DFT results

At the r2SCAN shifted to the HSE06 gap + SOC level, Y4Bi2S9 (P-3c1) shows a long-wavelength limit of the optical refractive index n∞ of 2.76, an ion-clamped dielectric constant of 7.61, an index of refraction n for 589 nm light of 3.20, a long-wavelength refractive-index anisotropy of 0.055, a birefringence Δn at 589 nm of 0.042 and a direct absorption onset at α = 1 μm⁻¹ of 2.25 eV.
At the r2SCAN+rVV10 shifted to the HSE06 gap level, KNaZrSe3 (C2/c) shows a long-wavelength limit of the optical refractive index n∞ of 2.32, an ion-clamped dielectric constant of 5.36, an index of refraction n for 589 nm light of 2.59, a long-wavelength refractive-index anisotropy of 0.223, a birefringence Δn at 589 nm of 0.369 and a direct absorption onset at α = 1 μm⁻¹ of 2.47 eV.
At the r2SCAN+rVV10 shifted to the HSE06 gap level, Nb3TeI7 (P3m1) shows a long-wavelength limit of the optical refractive index n∞ of 2.97, an ion-clamped dielectric constant of 8.84, an index of refraction n for 589 nm light of 3.25, a long-wavelength refractive-index anisotropy of 0.214, a birefringence Δn at 589 nm of 0.803 and a direct absorption onset at α = 1 μm⁻¹ of 1.27 eV.
According to r2SCAN+rVV10 shifted to the HSE06 gap, Tl4Nd3TmS8 (R-3m) has a long-wavelength limit of the optical refractive index n∞ of 2.59, an ion-clamped dielectric constant of 6.70, an index of refraction n for 589 nm light of 2.78, a long-wavelength refractive-index anisotropy of 0.045, a birefringence Δn at 589 nm of 0.062 and a direct absorption onset at α = 1 μm⁻¹ of 2.96 eV.